{"formula": "Ta₅NbN₃", "sg": "#8", "xc": "PBE", "formation energy [eV per atom]": -0.92}
{"formula": "MnBi", "sg": "#194", "case": "point defect Sb(Bi), x_Sb = 12.5%", "xc": "LDA", "remark": "doubtful", "density of states within about 0.4 eV of the Fermi level [states/eV per atom]": 0.936, "spin polarisation near the Fermi level [%]": -32.52}
{"formula": "MnCo₂", "sg": "#164", "xc": "PET-OMat-S (machine-learned potential)", "volume [Å³ per atom]": 10.2}
{"formula": "spinel MgIn₂O₄", "sg": "#227", "xc": "revPBE+D3(BJ)", "remark": "doubtful: it includes the strain energy of another functional's geometry", "formation energy [eV per atom]": -1.85}
{"formula": "o-SiP", "case": "2D slab, 1-layer", "xc": "rev-vdW-DF2", "mean electron effective mass [electron masses]": 0.26}
{"formula": "fcc Cu", "case": "(110) surface, film 7.5 angstroms in thickness", "xc": "PBE", "surface energy [J/m²]": 1.98, "lab value": "Cu (Fm-3m): mean surface energy = 1.65 J/m² (solid-vapour)"}
{"formula": "marcasite-type RuSb₂", "case": "point defect Sn(Sb), sublattice concentration 1/16", "xc": "PET-MAD-S 1.6+D3(BJ) (machine-learned potential)", "substitution energy [eV]": 0.38}
{"formula": "Na₂CdSnS₄", "sg": "#121", "case": "(001) surface, film 6.6 angstroms in thickness", "xc": "PBEsol", "mean distance to the nearest neighbour [Å]": 2.529, "distance between the film's outermost nuclei [Å]": 6.694, "shortest distance between two atoms [Å]": 2.341}
{"formula": "Cs₂Pb₂Cl₃I₂Br", "sg": "#47", "xc": "HSE06", "remark": "doubtful: it includes the strain energy of another functional's geometry", "energy of mixing from Cs2Pb2Cl3Br3 and Cs2Pb2Cl3I3 in the Pmmm structure [meV/atom]": 3.744}
{"formula": "Sc2AlN3", "sg": "P-3m1", "case": "(10-10) surface, 10.7 Å film", "xc": "vdW-DF", "remark": "doubtful: it includes the strain energy of another functional's geometry", "surface energy [J/m²]": 3.16}
{"formula": "ordered Hf₀.₅Ti₀.₅Se₂", "sg": "#164", "case": "point defect Sb(Ti), sublattice concentration 1/4", "xc": "PBE+D3(BJ)", "lattice constant a [Å]": 3.682, "lattice constant c [Å]": 11.87, "mean distance from the doped site to its 6 nearest neighbours [Å]": 2.714, "change in volume per atom [%]": 4.068}
{"formula": "CuAu-type In₀.₅Ga₀.₅P", "xc": "PET-MAD-S 1.6+D3(BJ) (machine-learned potential)", "shear modulus (Hill average) [GPa]": 39.52, "Young's modulus (Hill average) [GPa]": 100.7, "energy of mixing from InP and GaP in the F-43m structure [meV/atom]": 26.55, "Poisson's ratio (Hill average)": 0.274, "longitudinal speed of sound in a polycrystal [km/s]": 5.287, "transverse speed of sound in a polycrystal [km/s]": 2.950}
{"formula": "Y₃ScCu₄", "sg": "#229", "xc": "PBEsol", "formation energy [eV per atom]": -0.21}
{"formula": "YInZn₂Si₂N₆", "sg": "#1", "xc": "PET-OMat-S (machine-learned potential)", "volume [Å³ per atom]": 12.4}
{"formula": "SrGaAl", "case": "film, in (11-20) orientation,, thickness of about 11 Å, with substitution of the outermost Al by Sn", "xc": "AM05", "work function [eV]": 3.39}
{"formula": "AuFeSe₂", "sg": "#160", "case": "(11-20) surface, film 6.2 angstroms in thickness", "xc": "PBE", "remark": "doubtful: the cells may differ in a second way, such as a distortion that only some of them made, so their differences needn't come from the stated change", "mean distance to the nearest neighbour [Å]": 2.395, "distance between the film's outermost nuclei [Å]": 4.945, "shortest distance between two atoms [Å]": 2.337}
{"formula": "MgGeO₃", "sg": "#12", "case": "(100) surface, film 6.2 angstroms in thickness", "xc": "HSE06", "electron affinity [eV]": 3.81}
{"formula": "NaMgBO₃", "sg": "#15", "case": "point defect Pb(Na), sublattice concentration 1/6", "xc": "PBEsol", "substitution energy [eV]": 3.75}
{"formula": "Nb₂WCN₂", "sg": "#156", "case": "neutral point defect V(Nb) (next to 3 C and 3 N), 24-atom supercell, elemental reference states", "xc": "PBE", "formation energy [eV]": 4.09}
{"formula": "NbMoS₂Se₂", "sg": "#187", "case": "vanadium substituting for molybdenum, sublattice concentration 1/4", "xc": "r2SCAN+rVV10", "lattice constant a [Å]": 3.330, "lattice constant c [Å]": 12.57, "mean distance from the doped site to its 6 nearest neighbours [Å]": 2.486, "change in volume per atom [%]": 0.003}
{"formula": "Na₉Sb₂P", "sg": "#12", "case": "point defect Ge(Sb), sublattice concentration 1/4", "xc": "HSE06", "remark": "doubtful", "net spin moment of the cell [μB]": 1}
{"formula": "ordered Cd₀.₅Hg₀.₅Se", "sg": "#156", "xc": "PET-OMat-S (machine-learned potential)", "formation energy [eV per atom]": -0.41}
{"formula": "WMo2ReS8", "sg": "Pm", "case": "sheet, 1 layer", "xc": "PBEsol", "calculated band gap [eV]": 0.00}
{"formula": "Lu₃GaO₆", "sg": "#148", "xc": "PBEsol", "formation energy [eV per atom]": -3.19}
{"formula": "Ta2Se5", "sg": "Pmmn", "xc": "PBE", "remark": "doubtful: it includes the strain energy of another functional's geometry", "formation energy [eV per atom]": -0.45}
{"formula": "LiGdAg₂", "sg": "#123", "xc": "LAK", "remark": "doubtful: the cell and its end members may not have kept one structure", "energy of mixing from GdAg and LiAg in the Pm-3m structure [meV/atom]": 77.86}
{"formula": "CaAgP", "sg": "#189", "case": "(10-10) surface, film 18.3 angstroms in thickness", "xc": "PBE", "mean distance to the nearest neighbour [Å]": 2.734, "distance between the film's outermost nuclei [Å]": 17.17, "shortest distance between two atoms [Å]": 2.582}
{"formula": "TaWN₂", "sg": "#26", "case": "point defect C(N) (next to 4 Ta and 2 W), x_C = 12.5%", "xc": "PBE", "lattice constant a [Å]": 2.880, "lattice constant b [Å]": 5.853, "lattice constant c [Å]": 5.069, "mean distance from the doped site to its 6 nearest neighbours [Å]": 2.220, "change in volume per atom [%]": 0.313}
{"formula": "Al₃PAs₂", "sg": "#119", "case": "(100) surface, film 7.9 angstroms in thickness", "xc": "r2SCAN", "ionization potential [eV]": 5.74}
{"formula": "hexagonal GaP", "case": "(10-10) surface, film 13.3 angstroms in thickness", "xc": "r2SCAN", "ionization potential [eV]": 5.43, "lab value": "GaP (F-43m): ionisation energy = 6.01 eV"}
{"formula": "ordered WS₁.₅Se₀.₅", "sg": "#8", "case": "2D slab, 1-layer", "xc": "PET-OMAD-S+D3(BJ) (machine-learned potential)", "cleavage energy [J/m²]": 0.91}
{"formula": "SbAlSe₃", "sg": "#156", "case": "neutral point defect V(Al), 35-atom supercell, elemental reference states", "xc": "PET-OMat-S+D3(BJ) (machine-learned potential)", "formation energy [eV]": 1.75}